Simulation summary

| crystal | symmetry | system | expt. | theory | remark | E_vac − EF [eV] |
|---|---|---|---|---|---|---|
| tantalum tungsten nitride TaWN2 | Pmc21 | (010) slab, 17.5 Å thick film | - | PW91 | - | 4.40 |
| ThCd3 intermetallic | - | thin film exposing the (0001) face, ~10 Å thick, outermost Cd replaced by Hg | - | r2SCAN+SOC | - | 3.56 |
| ordered Zr0.5Ti0.5GeSi | C2 | (100) slab, 4.4 Å thick film | - | DFT (LDA) | - | 4.29 |
| D022 VPd3 | - | (100) slab, 7.6 Å thick film | - | DFT-PBEsol | - | 4.84 |
| SnHgSeTe | R3m | freestanding sheet, 2 monolayers | - | PBE+D3(BJ) | doubtful | 4.54 |
| RuNi intermetallic | R-3m | (10-10) slab, 5.3 Å thick film | - | PW91 | - | 4.54 |
| NiCu | C2/m | (100) surface, 4.0 Å film | - | DFT-PBEsol | - | 5.13 |
| orthorhombic NiGe | - | (001) slab, 5.7 Å thick film | - | BLYP | - | 3.93 |
| Zr4CuHg intermetallic | P4/mmm | (101) slab, 9.3 Å thick film | - | vdW-DF-cx | - | 2.74 |
| magnesium tantalum nitride MgTaN2 | - | thin film exposing the (110) face, thickness ≈ 9 Å, indexed as {100} in the underlying cubic cell, Ca substituted for the outermost Mg | - | WC | - | 0.59 |
| chromium boride CrB4 | Immm | (110) slab, 7.3 Å thick film | - | DFT-PBEsol | doubtful | 5.30 |
| B33 ZrNi | Cmcm | (001) surface, 8.1 Å film | - | DFT-PBEsol | - | 3.36 |
| Cu | - | (111) slab, 4.1 Å thick film | work function 4.76 eV ((111) face, photoelectric) | BLYP | doubtful: the k-mesh, or the interpolation on it, may be too coarse | 4.47 |
| α-Cr | - | (001) slab, 7.0 Å thick film | Cr (α, bcc, Im-3m): work function 4.5 eV | DFT-PBEsol | doubtful | 4.21 |
| YMnAl intermetallic | P4/nmm | (100) slab, 6.3 Å thick film | - | DFT (LDA) | - | 3.24 |
| TiMoC | P3m1 | (11-20) surface, 6.0 Å film | - | r2SCAN+rVV10 | - | 3.59 |
| TaWMo | Fmm2 | (100) surface, 7.9 Å film | - | DFT-PBE | - | 4.06 |
| tungsten molybdenum silicide WMo2Si6 | - | thin film exposing the (001) face, ~10 Å thick ({100} of the parent tetragonal lattice), outermost Mo replaced by Nb | - | AM05 | - | 4.43 |
| NbPt2 | Immm | (001) surface, 16.9 Å film | - | DFT-PBE | - | 5.22 |
| lanthanum nickel silicide LaNiSi | I41md | (110) slab, 4.4 Å thick film | - | DFT (LDA) | - | 3.20 |
| CuO | P42/mmc | (101) surface, 10.1 Å film | CuO (C2/c): work function 5.34 eV (photoelectric threshold of semiconductor, surface possibly not fully clean) | DFT-r2SCAN | - | 5.49 |
| CuFe | R-3m | (11-20) surface, 6.2 Å film | - | DFT-PBEsol | - | 4.36 |
| lithium iron phosphide LiFeP | P4/nmm | (100) slab, 7.3 Å thick film | - | DFT-PBEsol | doubtful | 4.30 |
| barium cobalt nickel arsenide BaCoNiAs2 | I-4m2 | (100) slab, 5.9 Å thick film | - | DFT-PBEsol | - | 3.22 |